{"compound": "Lu2C3N6", "space_group": "R32", "method": "DFT-HSE06", "Hill-averaged shear modulus GH [GPa]": 28.65, "Young's modulus (Voigt–Reuss–Hill average) [GPa]": 77.85, "elastic stiffness coefficient c11 [GPa]": 97.25, "elastic stiffness coefficient c12 [GPa]": 62.61, "elastic stiffness coefficient c13 [GPa]": 81.39, "elastic stiffness coefficient c33 [GPa]": 289.8}
{"compound": "potassium niobium oxide (KNbO3)", "space_group": "No. 148", "method": "HSEsol", "calculated energy band gap [eV]": 5.4}
{"compound": "Nb2MoSe4Te2", "space_group": "P3m1", "system": "Ta substituting for Nb (site 2 of 2), 25% Ta", "method": "rVV10", "remark": "doubtful", "average DOS within approximately ±0.4 eV of the Fermi level [states/eV per atom]": 0.633, "total spin magnetic moment of the cell [μ_B]": 1.424, "largest single-site spin moment (m_max) [μ_B]": 0.333}
{"compound": "V7W6", "space_group": "R-3m", "system": "(10-11) surface, 4.2 Å film", "method": "DFT-HSE06", "vacuum work function [eV]": 4.2}
{"compound": "ordered InP0.8Sb0.2", "space_group": "No. 8", "method": "r²SCAN+D3(BJ)-ATM", "remark": "doubtful", "direction-averaged hole mass mh (harmonic mean) [m0]": 0.129}
{"compound": "ZnAlGaSiAs4", "space_group": "No. 82", "method": "SevenNet-0+D3(BJ) (machine-learned potential)", "bulk modulus B [GPa]": 67}
{"compound": "LiH3O2", "space_group": "No. 12", "method": "DFT (LDA)", "remark": "doubtful: it includes the strain energy of another functional's geometry", "formation energy per atom [eV atom⁻¹]": -1.5, "lab value": "formation enthalpy = -188.77 kcal/mol (single crystal, 298 K)"}
{"compound": "FrCsH2O2", "space_group": "No. 8", "method": "r²SCAN+D3(BJ)-ATM", "ΔE_mix vs. Cmc21 FrHO and Cmc21 CsHO [meV per atom]": 0.890}
{"compound": "Hf2Ge", "space_group": "No. 140", "method": "r²SCAN-L", "average DOS within approximately ±0.2 eV of the Fermi level [states/eV per atom]": 0.393}
{"compound": "pyrite-type palladium pernitride", "method": "r²SCAN-L", "calculated E_gap (HOMO-LUMO) [eV]": 0.086}
{"compound": "CaGeTe2", "space_group": "Pm", "system": "Ga substituting for Ge, 1 in 8", "method": "DFT-HSE06", "calculated widest DOS gap near the Fermi level EF [eV]": 0.752, "calculated E_gap (HOMO-LUMO) [eV]": 0.000}
{"compound": "TaIr", "space_group": "No. 51", "system": "molybdenum at the iridium position (Mo(Ir)) (site 2 of 2), 1 in 12", "method": "DFT-HSE06", "remark": "doubtful: the cell, or its vacuum, may be too small for this result", "substitution energy E_sub [eV]": 1.4}